{"compound": "anatase TiO2", "space_group": "I41/amd", "system": "Ru migration by the interstitial mechanism, path: the lowest for long-range travel, charge +4", "method": "HSE06", "remark": "a rival form or path lies close; the supercell may bias an open shell's anisotropy; not checked against measurements", "slope of migration energy vs. tensile biaxial strain in the (001) plane [meV/%]": 126, "min. dE_m/dε over orientations (uniaxial stress ∥ [100], tensile ε > 0) [meV/%]": 7, "maximum strain derivative of the migration barrier over orientations, uniaxial stress along [100] (tensile strain positive) [meV/%]": 93}
{"compound": "rutile GeO2", "space_group": "#136", "system": "vanadium diffusing interstitially, path: the lowest for long-range travel along one line, charge +2", "method": "HSE06", "remark": "the supercell may bias an open shell's anisotropy; not checked against measurements", "slope of migration energy vs. tensile biaxial strain in the (001) plane [meV/%]": -15, "min. dE_m/dε over orientations (uniaxial stress ∥ [100], tensile ε > 0) [meV/%]": -59, "maximum strain derivative of the migration barrier over orientations, uniaxial stress along [100] (tensile strain positive) [meV/%]": 51}
{"compound": "cubic Sc2O3", "space_group": "#206", "system": "Cu diffusing interstitially, path: the lowest for long-range travel, charge +2", "method": "r2SCAN", "remark": "a rival form or path lies close; the supercell may bias an open shell's anisotropy; not checked against measurements", "strain derivative of the migration barrier for biaxial strain in the (001) plane (tensile positive), minimum over orientations [meV/%]": -86, "highest slope of migration energy vs. tensile biaxial strain in the (001) plane among hop orientations [meV/%]": 32, "min. dE_m/dε over orientations (uniaxial stress ∥ [110], tensile ε > 0) [meV/%]": -79, "maximum strain derivative of the migration barrier over orientations, uniaxial stress along [110] (tensile strain positive) [meV/%]": 55}
{"compound": "rutile SnO2", "space_group": "P42/mnm", "system": "Fe migration by the interstitial mechanism, path: the lowest for long-range travel along one line, charge +3", "method": "HSE06", "remark": "the supercell may bias an open shell's anisotropy; not checked against measurements", "slope of migration energy vs. tensile biaxial strain in the (001) plane [meV/%]": -31, "change in migration barrier per unit tensile strain, uniaxial stress along [100] [meV/%]": -6}
{"compound": "hexagonal La2O3", "system": "Ta diffusing interstitially, path: the lowest for long-range travel within one plane, charge +2", "method": "PBEsol", "remark": "a rival form or path lies close; the supercell may bias an open shell's anisotropy; not checked against measurements", "slope of migration energy vs. tensile biaxial strain in the (001) plane [meV/%]": -63, "min. dE_m/dε over orientations (uniaxial stress ∥ [100], tensile ε > 0) [meV/%]": -38, "maximum strain derivative of the migration barrier over orientations, uniaxial stress along [100] (tensile strain positive) [meV/%]": 17}
{"compound": "sinoite (Si2N2O)", "system": "W diffusing interstitially, path: the lowest for long-range travel along one line, charge +2", "method": "PBEsol", "remark": "a change of spin could lower the barrier; the supercell may bias an open shell's anisotropy; not checked against measurements", "slope of migration energy vs. tensile biaxial strain in the (001) plane [meV/%]": -151, "change in migration barrier per unit tensile strain, uniaxial stress along [100] [meV/%]": -15}